1. C2H4AgN3S2 (space group P21/c): r2SCAN+rVV10 electrons per atom (filled shells, Ag 4d) 9.9, band centre from the valence band top (filled shells, Ag 4d) -3.03 eV, electrons per atom (filled shells, C 2p) 2.0, band centre from the valence band top (filled shells, C 2p) -5.51 eV, electrons per atom (filled shells, N 2p) 3.9, band centre from the valence band top (filled shells, N 2p) -5.51 eV
2. ThAsO4Br (space group C2/m): r²SCAN electrons per atom (filled shells, As 4p) 1.1, band centre from the valence band top (filled shells, As 4p) -6.04 eV, electrons per atom (filled shells, O 2p) 4.8, band centre from the valence band top (filled shells, O 2p) -3.66 eV, electrons per atom (filled shells, Br 4p) 5.4, band centre from the valence band top (filled shells, Br 4p) -1.34 eV